compound & symmetry & system & theory & remark & result \\
\hline
CoRuTa & P6$_{3}$/mmc & - & GGA-PBEsol & - & bulk modulus B$_{0}$ 283 GPa \\
Al$_{4}$As$_{4}$InN & R3m & on the lattice of InGa4NAs4 & r²SCAN & without LO-TO splitting & highest phonon wavenumber at q = 0 (without LO–TO splitting) 701 cm⁻¹ \\
Ge$_{4}$Ta$_{3}$TiZr$_{4}$ & I-42m & - & GGA-PBEsol & without LO-TO splitting & highest phonon wavenumber at q = 0 (without LO–TO splitting) 307 cm⁻¹ \\
Co$_{2}$LaSi & R-3m & - & PBEsol+DMFT & - & maximum PM-phase persistent d-shell moment 0.256 μ_B; maximum short-time (τ = 0) d-shell moment 1.412 μ_B; effective mass enhancement 1.401 \\
Ca$_{3}$Cl$_{3}$S$_{2}$SeTl$_{3}$ & Cm & +2% uniaxial strain along [100] & DD-r²SCANH & - & calculated minimum direct band gap 4.254 eV \\
Mo$_{3}$O$_{12}$W & P1 & - & LDA & - & formation enthalpy -2.44 eV atom⁻¹ \\
BiSb$_{3}$Tl$_{4}$ & I4/mmm & on the lattice of In4BiSb3 & r²SCAN+D3(BJ) & without LO-TO splitting & highest phonon wavenumber at q = 0 (without LO–TO splitting) 86 cm⁻¹ \\
Nb2PtSi2 & Immm & on the lattice of Nb2NiSi2 & MS-PBEl & - & N(E) within ~0.2 eV of E$_{F}$ 0.310 states/eV per atom \\
AlAu$_{2}$BaGa & I-4m2 & - & HSE & - & formation enthalpy -0.58 eV atom⁻¹ \\
AlGaN$_{3}$Sc & I4mm & +3% biaxial strain in the (110) plane & GGA-PBEsol & - & strain-induced change in total energy 19.76 meV/atom; average in-plane stress (tensile positive) 10.12 GPa \\
As$_{2}$Fe$_{3}$ & P-3m1 & on the lattice of Ru3As2 & HSE & - & magnetization M 1.82 Bohr magnetons per atom \\
Sr4O2IBr3 & Cm & - & GGA-PBEsol & - & CBM effective mass 0.32 mₑ \\
BaBi$_{2}$CaZn & Cmc2$_{1}$ & +1% biaxial strain in the (001) plane & vdW-DF3-opt2 & - & frequency of the lowest Γ-point optical mode (negative values denote imaginary frequencies) 37.29 cm⁻¹ \\
O$_{4}$PdSe & C2/c & on the lattice of PdSO4 & HSE & - & calculated band-gap energy 3.41 eV \\
LaCoNiAs2 & I-4m2 & -3% uniaxial strain along [001], other dimensions held & rMS-RPBEl & doubtful: it relaxed to a cell whose proportions differ from the given one's by over 8% & N(E) within ~0.2 eV of E$_{F}$ 0.549 states/eV per atom; near-E$_{F}$ spin polarization -20.31 %; largest local magnetic moment (spin contribution) 1.256 μ_B; strain-induced change in total energy 5.693 meV/atom; uniaxial tensile stress (negative in compression) -3.350 GPa \\
Rb2SO2F4 & I4/mmm & - & LDA & doubtful & m$_{h}$* (harmonic average over directions) 6.149 mₑ \\